Relaxed structures from a DFT study of interstitial O near the interface of amorphous Al2O3 on amorphous In3GaZn2O8

They can include metastable forms and reference structures, such as a clean host or a free molecule. Learned potentials proposed many of the starting structures, and made any amorphous part.

A periodic cell (Al52Ga10In30O159Zn20), relaxed in r2SCAN:
271
Lattice="11 0 0 0 11 0 0 0 26.1985" pbc="T T T"
O 0.351 10.211 0.151
In 8.304 3.545 0.339
O 9.963 4.833 0.34
O 7.562 9.473 0.274
O 5.545 7.203 0.631
Zn 3.592 0.339 0.727
In 2.738 3.648 0.663
Zn 6.942 0.222 0.815
Ga 5.808 5.328 1.046
O 6.056 3.162 1.111
In 3.412 7.398 1.06
In 9.455 9.209 1.061
O 1.315 8.014 1.249
Zn 0.039 2.607 1.517
O 3.973 5.169 1.454
In 0.125 6.195 1.456
O 9.177 2.342 1.75
O 3.325 9.743 1.74
O 3.378 2.014 1.947
Zn 1.381 9.888 1.92
O 1.155 4.058 2.201
O 9.502 7.438 2.335
O 5.902 0.117 2.47
O 0.877 0.876 2.54
O 8.883 10.542 2.584
O 6.654 5.656 2.725
In 5.421 2.147 2.777
Zn 8.504 5.894 3.046
O 3.96 7.265 3.14
Zn 4.115 5.164 3.417
Ga 10.362 0.173 3.472
Ga 2.37 1.558 3.477
In 4.302 9.479 3.542
Zn 8.879 2.736 3.573
O 0.608 6.565 3.626
O 0.243 9.505 3.65
O 7.194 1.97 3.99
O 9.513 4.514 3.987
Ga 10.251 7.822 4.105
O 4.771 3.534 4.195
In 7.275 10.703 4.176
O 3.499 0.348 4.315
In 0.715 4.463 4.262
Zn 2.362 7.148 4.29
O 6.144 8.93 4.256
O 10.061 1.516 4.639
In 6.356 6.896 4.586
O 2.692 5.306 4.831
O 1.787 2.615 4.874
O 8.568 7.131 4.885
O 2.964 8.73 5.232
Zn 1.213 9.537 5.375
In 6.304 2.886 5.649
O 8.814 10.153 5.609
O 6.902 5.023 5.679
O 10.851 8.13 5.907
O 6.325 0.497 5.997
Zn 4.298 0.509 6.057
In 9.01 4.924 6.088
In 3.121 3.927 6.245
O 0.16 4.863 6.265
O 5.12 6.893 6.281
In 9.177 1.027 6.496
Zn 1.158 1.626 6.501
O 4.495 2.393 6.612
O 8.129 2.948 6.752
In 8.886 8.399 6.851
O 1.139 10.689 6.876
Zn 0.409 6.584 7.034
In 3.888 8.261 7.134
Zn 5.886 5.471 7.326
O 10.598 2.073 7.486
O 9.361 6.407 7.621
O 4.29 10.303 7.622
O 2.118 2.83 7.75
O 1.79 7.764 7.866
O 7.155 8.708 7.973
In 6.435 10.744 7.995
O 4.178 4.715 8.083
Ga 0.927 9.472 8.214
O 8.367 0.539 8.393
In 3.997 2.53 8.708
O 10.173 9.129 8.783
O 5.952 1.704 8.908
In 7.785 2.76 8.863
O 6.837 4.812 8.916
In 0.381 3.006 9.123
Zn 8.648 5.589 9.246
O 4.372 8.025 9.244
O 9.442 3.842 9.714
Zn 2.281 7.496 9.817
O 1.811 9.639 9.838
In 6.563 8.154 9.918
In 3.954 10.101 9.873
O 3.26 1.069 10.014
In 4.822 5.191 10.06
In 9.255 0.054 10.193
O 6.084 10.201 10.175
Ga 10.164 8.036 10.338
O 10.857 1.31 10.357
O 1.843 3.728 10.397
O 8.508 7.186 10.399
O 0.532 6.884 10.611
Zn 1.496 0.415 10.675
O 4.634 3.236 10.719
Zn 5.953 1.614 10.918
O 7.951 1.653 10.879
O 3.204 6.299 11.056
O 6.018 6.484 11.154
O 9.854 9.496 11.516
Ga 3.003 2.733 11.573
In 9.22 2.935 11.871
In 1.431 5.295 11.852
O 3.722 9.523 12.003
Zn 7.874 6.366 12.135
O 2.09 1.282 12.324
In 4.486 7.466 12.299
O 10.844 3.981 12.423
O 7.935 4.511 12.584
O 5.292 1.223 12.68
O 6.241 8.572 12.661
O 2.9 4.066 12.85
Zn 5.5 10.34 12.8
O 9.999 1.372 13.289
Ga 9.909 8.948 13.299
O 8.687 7.55 13.483
Ga 0.819 1.421 13.604
In 2.442 9.45 13.64
O 0.61 8.359 13.719
O 0.9 5.647 14.014
O 3.387 7.511 13.998
Ga 5.873 2.042 14.198
O 5.666 3.887 14.234
Al 10.947 4.206 14.153
Al 7.514 4.201 14.274
O 7.688 2.397 14.45
Zn 3.828 4.473 14.378
In 7.119 8.496 14.572
O 1.295 10.929 14.572
O 0.91 2.86 14.74
O 6.333 10.445 14.666
O 9.388 9.904 14.816
Al 0.732 7.075 14.942
O 9.419 4.487 15.003
In 9.125 1.062 15.212
O 7.259 5.688 15.345
O 3.046 9.371 15.709
O 10.186 7.237 15.848
Al 3.619 7.621 15.849
O 5.223 1.561 15.918
O 4.024 5.753 15.902
Al 8.951 5.951 15.945
O 5.598 7.668 15.923
O 1.899 6.877 16.217
Al 6.123 0.053 16.286
O 2.979 3.514 16.286
Al 9.745 8.942 16.307
Al 1.801 10.508 16.268
Al 5.745 5.836 16.381
Al 1.201 2.633 16.506
O 8.056 8.448 16.613
O 10.362 2.053 16.692
Al 2.34 5.182 16.696
O 7.807 0.384 16.789
O 2.023 1.127 16.879
O 0.262 9.706 16.935
Al 4.508 2.851 16.953
O 0.611 4.312 17.025
O 5.709 4.162 17.215
Al 9.759 3.57 17.41
O 5.469 9.836 17.38
O 8.863 5.148 17.525
Al 6.508 8.265 17.473
O 8.018 2.873 17.831
O 3.834 7.74 17.855
O 6.588 6.398 17.951
Al 7.235 4.442 18.109
O 2.567 10.244 18.207
Al 7.893 1.216 18.348
Al 4.065 9.395 18.342
O 4.165 2.007 18.443
O 2.519 5.298 18.45
Al 2.496 1.12 18.715
Al 0.812 9.62 18.675
O 1.4 2.585 18.797
Al 2.685 6.96 18.947
Al 1.085 4.377 19.111
O 6.441 0.604 19.166
O 10.167 3.503 19.208
O 1.304 7.999 19.158
O 6.787 8.55 19.226
O 10.136 9.108 19.287
O 9.31 0.891 19.367
O 0.78 0.222 19.549
Al 10.864 1.862 19.549
O 0.011 5.762 19.453
Al 7.175 6.823 19.675
O 7.462 4.749 19.862
Al 9.394 5.072 19.945
Al 10.641 7.45 19.918
Al 5.025 1.543 19.953
O 8.888 6.838 19.998
O 4.493 9.362 20.132
Al 6.351 9.989 20.286
Al 9.46 10.369 20.277
O 3.3 0.885 20.412
O 3.399 6.789 20.547
O 5.848 2.839 20.943
O 1.799 4.32 20.92
O 5.896 6.408 20.855
O 7.945 10.218 21.063
O 0.43 1.918 21.278
Al 6.071 4.652 21.302
Al 4.794 7.781 21.285
O 5.51 0.351 21.37
Al 0.952 0.207 21.463
O 2.046 9.815 21.547
Al 3.753 10.479 21.492
Al 2.913 5.505 21.647
O 0.123 7.426 21.631
O 9.714 4.738 21.656
O 10.405 10.43 21.741
O 6.153 8.791 21.943
Al 1.324 3.117 22.141
Al 6.449 1.645 22.25
O 4.35 4.606 22.207
Al 1.671 8.151 22.405
O 8.129 2.183 22.529
Al 0.094 5.75 22.554
O 3.616 8.28 22.588
Al 7.542 9.563 22.654
Al 8.686 3.909 22.811
O 7.122 4.819 22.817
O 1.879 6.311 22.815
O 2.757 2.481 23.031
O 0.482 4.035 23.31
O 3.939 10.932 23.317
O 1.026 0.444 23.44
Al 10.443 10.019 23.439
O 7.003 0.076 23.54
Al 4.17 3.429 23.526
O 8.978 8.906 23.463
O 5.6 2.363 23.661
Al 2.64 0.93 23.899
O 0.724 8.812 23.867
O 10.041 5.955 23.966
O 5.006 6.437 24.131
Al 8.499 1.505 24.194
Al 6.576 5.782 24.236
Al 4.141 7.923 24.221
Al 5.399 10.783 24.325
O 9.163 3.33 24.44
O 9.795 0.35 24.508
Al 9.293 7.423 24.458
O 7.579 7.142 24.829
O 5.429 9.086 24.766
Al 10.805 4.136 24.995
Al 0.463 0.758 25.322
O 4.151 3.399 25.305
O 2.862 8.266 25.37
O 1.54 4.735 25.521
O 2.313 0.888 25.593
O 7.466 1.752 25.642
Al 5.718 2.494 25.588
Al 1.037 8.474 25.641
O 6.727 4.733 25.657
O 5.185 0.716 25.825
O 0.245 2.456 25.785
Al 6.547 8.215 25.828
O 10.25 7.882 25.857
O 1.599 6.051 26.151

A periodic cell (Al52Ga10In30O159Zn20, charge -2), relaxed in r2SCAN:
271
Lattice="11 0 0 0 11 0 0 0 26.1985" pbc="T T T"
O 7.553 9.468 0.182
O 0.214 10.049 0.224
In 8.242 3.508 0.381
Zn 3.607 0.242 0.725
In 2.623 3.596 0.661
O 5.527 7.313 0.654
Zn 6.885 0.185 0.763
O 5.942 3.232 1.013
Ga 5.819 5.415 1.089
In 3.469 7.463 1.062
O 1.331 7.798 1.129
In 9.363 9.114 1.057
O 3.899 5.186 1.335
In 0.026 6.199 1.25
O 9.594 4.772 1.363
Zn 10.968 2.364 1.582
O 9.105 2.081 1.659
O 3.28 9.613 1.755
O 3.402 1.896 1.879
Zn 1.347 9.787 1.932
O 9.429 7.439 2.342
O 5.877 0.074 2.46
O 1.334 3.432 2.481
O 0.853 0.695 2.568
O 8.839 10.42 2.646
In 5.397 2.124 2.682
Zn 8.506 5.617 2.729
O 6.579 5.667 2.819
O 3.931 7.198 3.15
Ga 2.275 1.683 3.395
Zn 4.096 5.143 3.368
Ga 10.334 0.028 3.51
Zn 8.903 2.659 3.475
O 0.566 6.429 3.538
O 0.231 9.355 3.628
In 4.253 9.477 3.583
O 7.172 1.97 3.92
O 4.728 3.49 4.12
O 9.449 4.401 4.101
Ga 10.201 7.68 4.071
In 7.246 10.682 4.146
Zn 2.3 7.075 4.239
O 3.41 0.355 4.285
In 0.64 4.375 4.282
O 6.093 8.926 4.306
O 10.046 1.443 4.607
In 6.397 6.881 4.584
O 2.648 5.251 4.815
O 1.769 2.544 4.986
O 8.548 7.103 4.979
O 2.927 8.655 5.217
Zn 1.18 9.464 5.35
In 6.292 2.888 5.575
O 8.797 10.143 5.619
O 6.848 4.986 5.717
O 10.848 8.046 5.88
Zn 4.265 0.542 5.99
O 6.304 0.513 5.965
In 8.967 4.94 6.09
In 3.062 3.881 6.233
O 0.146 4.812 6.32
O 5.156 6.915 6.307
In 9.15 1.033 6.467
Zn 1.174 1.529 6.54
O 4.503 2.415 6.609
O 8.114 2.926 6.753
In 8.87 8.367 6.81
O 1.171 10.605 6.862
Zn 0.404 6.542 7.044
In 3.877 8.262 7.106
Zn 5.835 5.443 7.333
O 10.611 1.92 7.554
O 4.276 10.315 7.592
O 9.352 6.398 7.656
O 2.11 2.79 7.787
O 1.779 7.736 7.884
O 7.164 8.725 7.976
In 6.412 10.745 7.955
O 4.142 4.714 8.118
Ga 0.923 9.438 8.221
O 8.333 0.537 8.378
In 4 2.535 8.708
In 7.77 2.746 8.849
O 10.168 9.143 8.806
O 5.934 1.689 8.919
O 6.818 4.796 8.94
In 0.378 3 9.11
O 4.353 8.037 9.238
Zn 8.628 5.577 9.257
O 9.441 3.83 9.705
Zn 2.292 7.484 9.815
O 1.805 9.649 9.844
In 6.552 8.158 9.891
In 3.944 10.111 9.852
O 3.25 1.078 10.03
In 9.273 0.048 10.141
In 4.83 5.184 10.078
O 6.064 10.199 10.177
Ga 10.157 8.035 10.347
O 10.842 1.335 10.415
O 1.83 3.724 10.412
O 8.501 7.186 10.408
O 0.534 6.894 10.629
Zn 1.486 0.423 10.685
O 4.637 3.231 10.737
Zn 5.96 1.6 10.92
O 7.957 1.643 10.876
O 3.208 6.3 11.071
O 6.012 6.509 11.159
O 9.847 9.506 11.518
Ga 3.002 2.73 11.577
In 9.242 2.923 11.854
In 1.434 5.294 11.853
O 3.721 9.542 12.005
Zn 7.871 6.38 12.142
O 2.094 1.277 12.345
In 4.481 7.49 12.302
O 10.846 3.989 12.434
O 7.939 4.515 12.566
O 5.301 1.233 12.693
O 6.234 8.585 12.696
Zn 5.504 10.352 12.802
O 2.904 4.064 12.861
O 10.012 1.395 13.32
Ga 9.912 8.969 13.299
O 8.691 7.569 13.49
Ga 0.831 1.436 13.633
O 0.62 8.386 13.711
In 2.451 9.487 13.652
O 0.907 5.667 14.008
O 3.39 7.543 14.006
Ga 5.885 2.053 14.211
O 5.673 3.898 14.226
Al 10.961 4.219 14.163
Al 7.522 4.218 14.26
Zn 3.832 4.472 14.395
O 7.696 2.416 14.461
In 7.129 8.527 14.588
O 1.298 10.946 14.605
O 6.35 10.483 14.683
O 0.932 2.881 14.757
O 9.402 9.926 14.822
Al 0.747 7.099 14.93
O 9.418 4.515 14.973
In 9.139 1.091 15.235
O 7.258 5.721 15.317
O 3.066 9.404 15.713
O 10.199 7.265 15.832
O 5.237 1.592 15.94
O 4.039 5.786 15.901
Al 8.955 5.982 15.911
Al 3.632 7.654 15.859
O 5.612 7.7 15.936
O 1.91 6.914 16.207
Al 6.139 0.085 16.309
O 3.003 3.551 16.295
Al 9.767 8.967 16.312
Al 1.822 10.53 16.306
Al 5.762 5.868 16.385
Al 1.226 2.669 16.538
O 8.075 8.478 16.622
O 10.379 2.091 16.706
Al 2.343 5.22 16.696
O 7.825 0.417 16.807
O 2.051 1.161 16.89
Al 4.529 2.888 16.981
O 0.621 4.365 16.983
O 0.271 9.729 16.966
O 5.735 4.199 17.215
Al 9.776 3.62 17.407
O 5.48 9.863 17.389
O 8.868 5.186 17.483
Al 6.524 8.294 17.488
O 8.035 2.911 17.835
O 3.841 7.774 17.86
O 6.612 6.429 17.953
Al 7.262 4.487 18.12
O 2.578 10.267 18.2
Al 7.901 1.259 18.367
O 2.52 5.347 18.445
Al 4.08 9.427 18.366
O 4.189 2.065 18.476
Al 2.508 1.154 18.746
Al 0.833 9.675 18.724
O 1.429 2.654 18.767
Al 2.702 6.999 18.971
Al 1.099 4.435 19.137
O 6.451 0.64 19.169
O 10.195 3.554 19.185
O 1.321 8.04 19.182
O 6.806 8.579 19.231
O 10.165 9.164 19.344
O 9.317 0.946 19.387
O 0.009 5.815 19.44
O 0.804 0.302 19.534
Al 10.887 1.91 19.536
Al 7.202 6.853 19.693
O 7.517 4.792 19.867
Al 10.65 7.493 19.941
Al 5.044 1.57 19.999
Al 9.423 5.088 20.002
O 8.91 6.868 20.052
O 4.492 9.393 20.136
Al 6.349 10.012 20.311
Al 9.479 10.436 20.31
O 3.342 0.888 20.399
O 3.419 6.817 20.562
O 5.921 6.439 20.848
O 1.798 4.422 20.918
O 5.924 2.869 20.978
O 7.963 10.216 21.07
O 0.436 2.023 21.244
Al 4.806 7.801 21.297
O 5.561 0.367 21.389
Al 6.137 4.705 21.381
O 1.974 9.89 21.531
Al 0.964 0.348 21.615
Al 3.712 10.499 21.557
O 9.855 4.67 21.66
Al 2.961 5.542 21.689
O 0.127 7.476 21.656
O 10.396 10.565 21.79
O 6.144 8.819 21.918
Al 1.406 3.159 22.109
Al 6.535 1.675 22.245
O 4.409 4.647 22.182
Al 1.669 8.239 22.39
O 3.588 8.408 22.532
Al 0.131 5.78 22.562
O 8.151 2.33 22.701
Al 7.526 9.532 22.657
O 2.883 2.543 22.808
O 1.893 6.388 22.827
O 7.198 4.91 22.868
Al 8.823 4.166 23.038
O 3.843 10.977 23.32
O 1.105 0.746 23.446
O 0.687 4.097 23.384
O 8.974 8.841 23.397
Al 10.334 9.961 23.411
Al 4.278 3.423 23.536
O 7.131 0.052 23.552
O 5.459 1.952 23.634
O 9.811 5.88 23.787
O 0.722 8.941 23.859
Al 2.755 1.193 24.077
O 5.004 6.644 24.096
Al 5.385 -0.001 24.227
Al 8.472 1.416 24.214
Al 4.107 8.078 24.182
Al 6.39 5.628 24.402
Al 9.143 7.344 24.401
O 9.827 0.293 24.522
O 9.373 3.384 24.63
O 5.424 4.133 24.714
O 7.434 7.232 24.656
O 5.348 9.261 24.742
Al 0.106 3.796 25.006
O 3.542 2.647 25.179
Al 0.532 0.559 25.289
O 2.764 8.102 25.314
Al 5.583 2.502 25.528
O 2.277 0.311 25.57
O 7.42 1.808 25.585
Al 1 8.5 25.607
Al 6.461 8.26 25.702
O 10.238 7.702 25.771
O 5.219 0.691 25.89
O 0.491 2.262 25.865
O 1.044 4.858 26.094
O 7.199 5.242 26.066

A periodic cell (Al52Ga10In30O159Zn20, charge -2), relaxed in r2SCAN:
271
Lattice="11 0 0 0 11 0 0 0 26.1985" pbc="T T T"
O 0.215 10.004 0.246
In 8.26 3.512 0.326
O 7.505 9.43 0.262
O 5.389 7.177 0.384
In 2.593 3.595 0.622
Zn 3.591 0.249 0.72
Zn 6.885 0.207 0.739
O 5.872 3.248 0.977
Ga 5.773 5.328 0.99
In 3.406 7.418 1.069
O 1.271 7.705 1.13
In 9.361 9.041 1.067
O 9.499 4.883 1.247
O 3.854 5.163 1.347
In 0.198 5.947 1.427
O 9.125 2.127 1.649
Zn 10.997 2.396 1.585
O 3.253 9.603 1.752
O 3.329 1.926 1.932
Zn 1.319 9.743 1.913
O 1.127 3.838 2.305
O 5.854 0.089 2.439
O 9.438 7.433 2.403
O 0.853 0.756 2.563
O 8.848 10.427 2.617
In 5.394 2.134 2.663
O 6.531 5.703 2.73
Zn 8.469 5.669 2.66
O 3.929 7.199 3.131
Zn 4.116 5.123 3.348
Ga 10.328 0.047 3.492
Ga 2.34 1.503 3.467
Zn 8.897 2.694 3.461
O 0.584 6.455 3.621
O 0.256 9.393 3.631
In 4.264 9.412 3.566
O 7.175 1.964 3.893
O 4.745 3.475 4.123
O 9.442 4.443 4.061
Ga 10.201 7.697 4.099
In 7.256 10.679 4.119
O 6.128 8.903 4.237
O 3.432 0.258 4.333
In 0.644 4.367 4.309
Zn 2.328 7.059 4.286
O 10.039 1.462 4.59
In 6.421 6.862 4.567
O 2.678 5.226 4.803
O 1.781 2.529 4.907
O 8.546 7.105 5.023
O 2.953 8.632 5.237
Zn 1.208 9.46 5.353
In 6.309 2.86 5.57
O 8.809 10.142 5.603
O 6.844 4.968 5.681
O 10.853 8.07 5.895
Zn 4.301 0.499 6.027
O 6.33 0.492 5.959
In 8.964 4.96 6.066
In 3.111 3.868 6.214
O 0.143 4.81 6.319
O 5.188 6.92 6.297
In 9.155 1.032 6.455
Zn 1.183 1.538 6.519
O 4.516 2.38 6.599
O 8.121 2.928 6.741
In 8.876 8.379 6.833
O 1.204 10.612 6.858
Zn 0.398 6.545 7.052
In 3.898 8.239 7.131
Zn 5.862 5.442 7.319
O 10.623 1.937 7.522
O 4.302 10.292 7.609
O 9.367 6.396 7.657
O 2.124 2.791 7.75
O 1.79 7.731 7.883
O 7.179 8.725 8.007
In 6.433 10.74 7.972
O 4.165 4.703 8.092
Ga 0.937 9.44 8.215
O 8.355 0.538 8.372
In 4.005 2.528 8.705
In 7.784 2.748 8.844
O 10.181 9.139 8.799
O 5.948 1.69 8.907
O 6.832 4.796 8.924
In 0.387 2.993 9.1
Zn 8.644 5.573 9.257
O 4.373 8.027 9.251
O 9.453 3.822 9.699
Zn 2.29 7.487 9.824
O 1.814 9.64 9.842
In 6.567 8.165 9.935
In 3.953 10.102 9.867
O 3.255 1.068 10.017
In 9.281 0.044 10.145
In 4.836 5.184 10.064
O 6.074 10.212 10.185
Ga 10.164 8.032 10.346
O 10.858 1.322 10.389
O 1.847 3.716 10.394
O 8.511 7.18 10.409
O 0.536 6.883 10.618
Zn 1.497 0.416 10.693
O 4.643 3.228 10.719
Zn 5.97 1.593 10.915
O 7.967 1.638 10.869
O 3.213 6.294 11.061
O 6.019 6.488 11.163
O 9.851 9.502 11.514
Ga 3.014 2.73 11.579
In 1.442 5.286 11.849
In 9.247 2.912 11.865
O 3.723 9.532 12.007
Zn 7.883 6.365 12.145
O 2.099 1.281 12.344
In 4.486 7.472 12.309
O 10.861 3.97 12.424
O 7.946 4.502 12.561
O 5.294 1.233 12.68
O 6.245 8.581 12.666
Zn 5.504 10.349 12.798
O 2.92 4.067 12.855
O 10.026 1.391 13.32
Ga 9.917 8.964 13.302
O 8.691 7.566 13.48
Ga 0.846 1.437 13.649
O 0.624 8.378 13.702
In 2.455 9.479 13.661
O 0.9 5.669 13.984
O 3.397 7.535 14.007
Ga 5.88 2.051 14.202
O 5.669 3.895 14.213
Al 10.968 4.215 14.154
Al 7.52 4.207 14.255
O 7.696 2.405 14.441
Zn 3.82 4.453 14.419
In 7.128 8.518 14.58
O 1.298 10.938 14.609
O 6.359 10.479 14.655
O 0.952 2.892 14.761
O 9.403 9.916 14.822
Al 0.75 7.091 14.925
O 9.427 4.506 14.966
In 9.14 1.082 15.233
O 7.26 5.703 15.312
O 3.066 9.398 15.711
O 10.198 7.252 15.822
O 5.233 1.581 15.926
O 4.038 5.781 15.914
Al 8.955 5.97 15.909
Al 3.633 7.649 15.87
O 5.615 7.679 15.918
O 1.913 6.91 16.197
Al 6.145 0.076 16.286
O 3.009 3.557 16.316
Al 9.764 8.951 16.315
Al 1.819 10.521 16.322
Al 5.762 5.849 16.383
Al 1.236 2.674 16.552
O 8.07 8.452 16.612
O 10.388 2.092 16.687
Al 2.365 5.239 16.735
O 7.828 0.399 16.792
O 2.053 1.16 16.883
Al 4.521 2.856 16.993
O 0.643 4.373 17.016
O 0.268 9.701 16.973
O 5.727 4.172 17.207
O 5.483 9.848 17.337
Al 9.758 3.596 17.4
O 8.862 5.166 17.475
Al 6.507 8.281 17.477
O 8.029 2.883 17.796
O 3.859 7.782 17.87
O 6.601 6.402 17.952
Al 7.256 4.456 18.106
O 2.554 10.257 18.176
Al 4.085 9.457 18.343
Al 7.877 1.238 18.361
O 4.172 2.021 18.479
O 2.538 5.381 18.486
Al 0.846 9.644 18.739
Al 2.489 1.141 18.765
O 1.413 2.643 18.758
Al 1.086 4.437 19.098
Al 2.795 7.02 19.067
O 6.429 0.628 19.151
O 10.175 3.532 19.17
O 1.36 8.017 19.24
O 6.782 8.562 19.214
O 10.172 9.136 19.346
O 9.3 0.918 19.37
O 10.987 5.8 19.426
O 0.788 0.29 19.523
Al 10.865 1.892 19.519
Al 7.18 6.86 19.685
O 7.523 4.718 19.848
Al 10.641 7.468 19.939
Al 5.018 1.515 20.01
Al 9.401 5.066 19.977
O 8.889 6.846 20.03
O 4.474 9.574 20.052
Al 6.274 9.967 20.304
Al 9.449 10.408 20.297
O 3.285 0.916 20.453
O 3.516 6.802 20.665
O 5.93 2.829 20.945
O 1.762 4.394 20.888
O 6.011 6.359 20.902
O 7.923 10.183 21.039
O 0.387 2.001 21.238
Al 6.165 4.615 21.326
O 5.572 0.369 21.414
O 1.909 9.868 21.498
Al 3.675 10.419 21.533
Al 0.93 0.332 21.598
O 9.82 4.657 21.64
Al 2.926 5.487 21.66
O 0.085 7.456 21.664
Al 4.927 7.473 21.801
O 10.352 10.555 21.789
O 6.109 8.802 21.926
Al 1.358 3.144 22.078
O 4.384 4.575 22.107
Al 6.524 1.675 22.237
Al 1.641 8.23 22.369
Al 0.086 5.773 22.549
O 3.531 8.511 22.556
Al 7.502 9.54 22.63
O 8.152 2.291 22.691
O 2.81 2.555 22.848
O 1.875 6.366 22.799
O 7.153 4.818 22.878
Al 8.812 4.142 23.027
O 3.841 0.011 23.307
O 0.634 4.091 23.342
O 1.074 0.707 23.448
O 8.929 8.828 23.385
Al 10.309 9.931 23.407
Al 4.222 3.432 23.499
O 7.096 0.033 23.579
O 5.472 2.053 23.637
O 5.018 6.76 23.553
O 9.737 5.857 23.763
O 0.699 8.911 23.859
Al 2.72 1.171 24.072
Al 8.465 1.403 24.217
Al 4.036 8.104 24.191
Al 5.359 10.982 24.227
Al 6.319 5.65 24.302
Al 9.075 7.323 24.385
O 9.803 0.256 24.545
O 9.376 3.331 24.607
O 7.339 7.237 24.612
O 5.198 4.293 24.731
O 5.285 9.246 24.777
Al 0.104 3.765 24.967
O 3.54 2.591 25.201
Al 0.515 0.518 25.293
O 2.711 7.992 25.314
Al 5.51 2.535 25.495
O 2.263 0.281 25.57
O 7.396 1.813 25.586
Al 0.914 8.401 25.601
O 10.155 7.723 25.731
Al 6.442 8.279 25.707
O 5.204 0.694 25.881
O 0.496 2.243 25.859
O 7.152 5.182 25.947
O 1.069 4.862 25.977
